DFT results

At the B2GP-PLYP-D3(BJ)//ωB97X-D3(BJ) level, gas-phase dissociative attachment (e + W(CO)5(N2) → CO + W(CO)4(N2)⁻) (remark: not checked against measurements) shows a thermochemical threshold at 0 K of 0.01 eV.

According to r²SCAN-D4//ωB97X-D3(BJ), the gas-phase dissociative ionization e⁻ + TaMeCl3 → TaCl3⁺ + CH3 + 2 e⁻ (remark: not checked against measurements) has a thermochemical threshold at 0 K of 10.21 eV.

According to ωB97M-V//ωB97X-D3(BJ), the gas-phase dissociative electron attachment e⁻ + Si(nBu)F2 → Si(nBu)F⁻ + F (remark: not checked against measurements) has a thermochemical threshold at 0 K of 4.69 eV.

According to B2GP-PLYP-D3(BJ)//ωB97X-D3(BJ), the gas-phase electron-impact dissociative ionization YCl2Br + e⁻ → Br⁺ + YCl2 + 2e⁻ (remark: not checked against measurements) has a thermochemical threshold at 0 K of 16.28 eV.

At the B2GP-PLYP-D3(BJ)//ωB97X-D3(BJ) level, the gas-phase dissociative ionization e⁻ + InH(NEtMe) → In(NEtMe)⁺ + H + 2 e⁻ (remark: not checked against measurements) shows a thermochemical threshold at 0 K of 7.74 eV.

According to B2GP-PLYP-D3(BJ)//ωB97X-D3(BJ), the gas-phase ion-pair formation e⁻ + SiHMeCl → SiHMe⁺ + Cl⁻ + e⁻ (remark: not checked against measurements) has a thermochemical threshold at 0 K of 8.46 eV.

According to ωB97M-V//ωB97X-D3(BJ), the gas-phase electron-impact dissociative ionization C2F6 + e⁻ → F⁺ + C2F5 + 2e⁻ (parent molecule: hexafluoroethane) has a thermochemical threshold at 0 K of 22.81 eV.

According to ωB97M-V//ωB97X-D3(BJ), the dipolar dissociation (DD) channel e⁻ + WCl5(AsH3) → Cl⁻ + [WCl4(AsH3)]⁺ + e⁻ (gas phase) (remark: not checked against measurements) has a thermochemical threshold at 0 K of 6.80 eV.

At the ωB97M-V//ωB97X-D3(BJ) level, the gas-phase ion-pair formation e⁻ + SiMe3Et → SiMe2Et⁺ + CH3⁻ + e⁻ (remark: not checked against measurements) shows a thermochemical threshold at 0 K of 9.94 eV.

According to ωB97M-V//ωB97X-D3(BJ), the gas-phase DEA reaction ClOF + e⁻ → ClO + F⁻ (remark: not checked against measurements) has a thermochemical threshold at 0 K of -1.80 eV.

At the ωB97M-V//ωB97X-D3(BJ) level, the gas-phase dissociative electron attachment e⁻ + ZrCpF → ZrF⁻ + Cp (remark: not checked against measurements) shows a thermochemical threshold at 0 K of 3.77 eV.

According to CCSD(T)//ωB97X-D3(BJ), the gas-phase electron-impact dissociative ionization TeO3 + e⁻ → O⁺ + TeO2 + 2e⁻ (remark: not checked against measurements) has a thermochemical threshold at 0 K of 15.41 eV.

At the ωB97M-V//ωB97X-D3(BJ) level, gas-phase negative ion formation via e⁻ + MoCl4Br → MoCl4⁻ + Br (remark: not checked against measurements; far from the other functionals) shows a thermochemical threshold at 0 K of -1.93 eV.

According to ωB97M-V//ωB97X-D3(BJ), the gas-phase dissociative ionization e⁻ + MgH(NHMe) → Mg(NHMe)⁺ + H + 2 e⁻ (remark: not checked against measurements) has a thermochemical threshold at 0 K of 10.00 eV.

According to CCSD(T)//ωB97X-D3(BJ), the gas-phase dissociative ionization e⁻ + Ga(acac) → Ga + acac⁺ (rearranged) + 2 e⁻ (acac: acetylacetonato) (remark: not checked against measurements) has a thermochemical threshold at 0 K of 12.70 eV.

According to B2GP-PLYP-D3(BJ)//ωB97X-D3(BJ), gas-phase negative ion formation via e⁻ + CHFClBr → CHFBr⁻ + Cl (remark: not checked against measurements) has a thermochemical threshold at 0 K of 2.06 eV.